Q: What does MACE-MPA-0 (machine-learned potential) give for Sc<sub>2</sub>ZrCu<sub>3</sub> (P4/mmm, tetragonal)?
A: The elastic stiffness coefficient c<sub>44</sub> is 48.34 GPa, the ν<sub>VRH</sub> is 0.302, the v<sub>L</sub> (polycrystal) is 4.896 km s⁻¹, the isotropic aggregate V<sub>S</sub> is 2.608 km s⁻¹ and the Debye temperature from elastic constants is 334.9 K.

Task: estimate the MACE-MPA-0 (machine-learned potential) result for Ge<sub>3</sub>Si<sub>4</sub>C<sub>7</sub> (R3m, rhombohedral).
Answer: elastic stiffness coefficient c<sub>44</sub> 111.2 GPa, ν<sub>VRH</sub> 0.215, Vickers hardness (empirical model) 20.26 GPa, v<sub>L</sub> (polycrystal) 9.228 km s⁻¹, isotropic aggregate V<sub>S</sub> 5.562 km s⁻¹ and Debye temperature from elastic constants 815.3 K

Task: estimate the PET-OMat-S (machine-learned potential) result for RuPtNi<sub>2</sub>Ge<sub>2</sub> (P4mm, tetragonal).
Answer: elastic stiffness coefficient c<sub>44</sub> 52.89 GPa and ν<sub>VRH</sub> 0.382

Task: estimate the MACE-MPA-0 (machine-learned potential) result for CrTiSiC<sub>3</sub> (P3m1, trigonal).
Answer: elastic stiffness coefficient c<sub>44</sub> 48.60 GPa and ν<sub>VRH</sub> 0.309

Q: What does DFT (PBEsol) give for TaMoNiAl (F-43m)?
A: The elastic stiffness coefficient c<sub>44</sub> is 75.01 GPa, the ν<sub>VRH</sub> is 0.337, the v<sub>L</sub> (polycrystal) is 5.332 km s⁻¹, the isotropic aggregate V<sub>S</sub> is 2.642 km s⁻¹ and the Debye temperature from elastic constants is 362.5 K.

Task: estimate the SevenNet-0 (machine-learned potential) result for PtCdAg2 (P-6m2).
Answer: elastic stiffness coefficient c<sub>44</sub> 12.28 GPa, ν<sub>VRH</sub> 0.409, v<sub>L</sub> (polycrystal) 3.361 km s⁻¹, isotropic aggregate V<sub>S</sub> 1.315 km s⁻¹ and Debye temperature from elastic constants 169.8 K

Task: estimate the DFT (PBEsol) result for Hg<sub>2</sub>Cd<sub>4</sub>SeTe<sub>5</sub> (P3m1, trigonal).
Answer: elastic stiffness coefficient c<sub>44</sub> 11.93 GPa, ν<sub>VRH</sub> 0.355, v<sub>L</sub> (polycrystal) 3.061 km s⁻¹, isotropic aggregate V<sub>S</sub> 1.451 km s⁻¹ and Debye temperature from elastic constants 150.9 K

Q: What does HSE06 hybrid DFT give for LiHfPtGa (F-43m, cubic)?
A: The elastic stiffness coefficient c<sub>44</sub> is 118.7 GPa, the ν<sub>VRH</sub> is 0.272, the v<sub>L</sub> (polycrystal) is 4.596 km s⁻¹, the isotropic aggregate V<sub>S</sub> is 2.572 km s⁻¹ and the Debye temperature from elastic constants is 343.2 K.